DFT results

crystal	space group	case	method	remark	surface formation energy [J m-2]
YScAg4	Cmmm	(100) surface, 10.2 Å film	MACE-MPA-0 (machine-learned potential)	-	0.9
Sr3V2O8	C2	(100) surface, 13.1 Å film	r²SCAN	doubtful: it includes the strain energy of another functional's geometry	0.8
In2Ga2N3As	P3m1	(11-20) surface, 3.5 Å film	HSE06	doubtful: it includes the strain energy of another functional's geometry	0.6
FeCo2Ni2	R3m	(11-20) surface plane, 4.9 Å film	PBEsol	-	2.8
Pb5SnTe6	C2/m	(010) surface plane, 20.4 Å film	WC	doubtful: it includes the strain energy of another functional's geometry	0.4
Nb8W	I4/mmm	(110) surface plane, 13.8 Å film	PBEsol	-	2.3
Mg4Au3Ga	P4/mmm	(110) surface plane, 11.6 Å film	r²SCAN	-	0.8
CuGeP2	I-42d	(110) surface plane, 5.6 Å film	r²SCAN	-	1.0
Au8ZnAl2	P-1	(100) surface, 9.0 Å film	r²SCAN	doubtful: the cells may differ in a second way, such as a distortion that only some of them made, so their differences needn't come from the stated change	0.9
CaPtSn	P-62m	(10-10) surface plane, 12.7 Å film	AM05	doubtful: it includes the strain energy of another functional's geometry	1.1
SrAu2Zn2	I4/mmm	(100) surface plane, 4.2 Å film	optB86b-vdW	doubtful: it includes the strain energy of another functional's geometry	1.0
Ir4Ni5	I4/mmm	(110) surface plane, 22.0 Å film	PBEsol	-	2.9